| Compound | Space group | Theory | Density of states within about 0.4 eV of the Fermi energy [states/eV per atom] | ω_max(Γ) of the simulation cell [1/cm] |
|---|---|---|---|---|
| B₆Si | R-3m, #166 | GGA-PBEsol | 0.145 | 987.8 |